At the HISS level, C on O's site in alpha-Al2O3 in R-3c (net spin 1 μB at charge -1 and 0 μB at charge -2, in a metastable form at charge -1) (remark: from an extrapolated curve; such barriers missed their lab check, and real ones can be far lower) shows a classical capture barrier from the configuration-coordinate curves (hole capture at charge -2) of 2.29 eV.
According to r²SCAN, a Ga atom (bonded to 4 O; to 5 O without the defect; 2.18 Å from the defect) at an O vacancy holding one H (charge +1; as H on metal; the missing O was bonded to 3 Ga; nearest metals Ga at 1.9 Å, Ga at 1.9 Å, Ga at 2.2 Å, Ga at 3.2 Å and Ga at 3.4 Å) in amorphous Ga₂O₃ (remark: not checked against measurements; a learned potential made the glass; without the cell's charged background, about 0.2 eV higher per unit of positive charge; with the core hole its sign may differ) has an initial-state Ga 1s binding-energy shift (relative to its element's mean in the defect-free film) of 0.80 eV and an initial-state Ga 1s binding-energy shift (relative to the same atom without the defect) of 0.68 eV.
At the PBE0-D3(BJ)//ωB97X-D3(BJ) level, gaseous Sn(allyl)Cl3 (name: (allyl)trichlorotin) (remark: not checked against measurements) shows an adiabatic ionization energy of 8.91 eV.
At the HSE level, Ru on Zr's site in monoclinic ZrO2 in P21/c (charge -1, spin 1/2, about C1 symmetry) shows a net spin on all the O atoms of 0.12 electrons, a net spin on all the Ru atoms of 0.87 electrons and a net spin on all the Zr atoms of 0.01 electrons.
At the HISS level, self-trapped holes (a peroxide at charge +2) in amorphous Ga-Zn oxide (Ga:Zn = 1:5) (remark: a learned potential made the glass; not checked against measurements, and a related check on crystals missed) shows a standard deviation over sites at the top of the valence band of the transition level (+2/0) of 0.24 eV and a standard deviation over sites at the top of the valence band of the transition level above valence band (+2/0) of 0.26 eV.
At the r²SCAN with semicore states level, a Zn atom (bonded to 4 O at 1.92 to 2.00 Å) (the lower in coupling of 2 such) in a-In–Ga–Zn–O with cation ratio In:Ga:Zn = 1:3:6 (defect-free, quenched sample 6) (remark: such values missed their lab check; a learned potential made the glass) shows a quadrupole coupling C_Q of ⁶⁷Zn of -16.3 MHz.
At the r²SCAN molecular dynamics level, one impact of a neutral 5 eV H atom on rearranged form of amorphous Si3N4 with F and NH (incident along the normal, aimed at a point 0.1 Å from the highest Si atom, on a line that passes 0.69 Å from F 0.6 Å above the top and 0.10 Å from Si 0.8 Å below the top, slab at 0 K, depths below the host's highest atom, negative above it) (remark: the total energy wasn't well conserved; one trajectory, not a mean; a learned potential made the glass) shows a kinetic energy of the slab (at 54.1 fs) of 0.45 eV and a kinetic energy of the slab (at 94.8 fs) of 0.67 eV.
At the PBEsol ΔSCF on r²SCAN+rVV10 geometries level, a surface F atom (bonded to 2 Hf; 3.0 Å below the adsorbate-free surface's top heavy atom) beside intact adsorbed ZrCp(NMe2)3 on fluorinated monoclinic HfO2(-111), with 18.3 F per nm² (coverage 0.76 per nm²) (remark: its lab check passed, but had no case like this; the surface is metastable, as it has a lower form; partly dissociated, with a bond stretched by over 18%; a bond of the surface opens) shows a core-level F 1s binding energy (from the vacuum level of the adsorbate-free surface, calibrated to one measured line) of 693.08 eV.